* Mn5Co3 (Cmmm): r2SCAN largest atomic magnetic moment 3.41 Bohr magnetons, magnetization 1.67 T, modulus of the electron spin polarization P(EF) 87 %
* CdInAsS (R3m), (01-18) surface: r2SCAN γ_surf 0.51 J/m²